At the PBE+U level, SrSmNiO4 [Cmcm] shows a formation energy of -2.63 eV/atom.
According to HSE06@PBE, 8H-ZnS [P63mc] (-2% biaxial strain in the (0001) plane) has a computed band gap of 3.45 eV. Experimentally, unstrained ZnS (8H, P63mc) has a band gap of 3.83 eV.
According to PBE, CrVO4 [Cmmm, orthorhombic] (optimized from a Cmmm geometry) has a formation energy of -2.15 eV/atom.
According to r2SCAN, Ti3ZrO8 [P-4m2] has a volume of 10.2 Å³/atom.
At the r2SCAN level, half-Heusler MgAuSn shows a density of states within about 0.2 eV of the Fermi level of 0.330 states/eV per atom and a mean Fermi velocity of 10.44 10⁵ m/s.
According to MACE-MPA-0 (machine-learned potential), ScTaO4 [I41/a] has a formation energy of -3.29 eV/atom.
According to PBE, Ge2Si [C2/m, monoclinic] (+1% isotropic strain within the (001) plane) has a volume of 23.0 Å³/atom.
At the PBE level, Zr4C3N [R-3m, rhombohedral] shows a density of 6.695 g/cm³, a mean distance to the nearest neighbour of 2.319 Å, a lattice constant a of 3.316 Å, a lattice constant c of 32.42 Å and a mean distance from the Zr site to its 6 nearest neighbours of 2.344 Å.